Q: What does HISS give for a dangling bond on a Ga atom back-bonded to two As and one O, near the interface between Al2O3 and GaAs(001) terminated by Ga (0.8 Å into the GaAs from interface 1, the upper cation-terminated (001) face of GaAs against Al2O3, total charge 0, reaction: among the atoms of Ga-H + HF, a step that breaks Ga-H, Al-O, Al-O, O-Al and F-H and forms Ga-O, O-Al, O-Al, Al-F, Al-F, Al-O, Al-O and H-H) (remark: one path at one site in one model; a more direct path may be much lower; a doubtful saddle; no saddle lies above both ends; not checked against measurements)?
A: The energy of the transition state with respect to a lone neutral passivated site and a free HF molecule is 0.79 eV.